{"compound": "hydroxylated monoclinic ZrO2(-111), with 4.5 bridging OH per nm²", "system": "surface Zr atom (bonded to 6 O, and to N of the adsorbate; 1.4 Å below the adsorbate-free surface's top heavy atom; one of 2 alike) beside intact adsorbed Zr(NEtMe)4, coverage 0.75 per nm²", "method": "r2SCAN+rVV10", "remark": "a bond of the surface opens", "shortest Zr–O bond length [Å]": 2.07, "longest Zr–O bond length [Å]": 2.30, "Zr–N bond length to the adsorbate [Å]": 2.47}